At the r2SCAN+D3(BJ)-ATM level, an oxygen substitutional on carbon (next to 3 Hf and 3 W) in rhombohedral C5Hf2Nb2W (#160) (1/20 substitution) shows a substitution energy of -3.09 eV. At the DFT (LDA) level, a neutral cesium vacancy in cubic cesium cadmium chloride (pure-element reservoirs, 35-atom supercell) (remark: doubtful: it includes the strain energy of another functional's geometry) shows a formation energy of 6.03 eV.